DFT results

compound, symmetry, system, functional, surface energy γ [J m⁻²]
RhZrSi(001) surface, Pnma, terminated by Rh over Si, DFT (r2SCAN), 2.32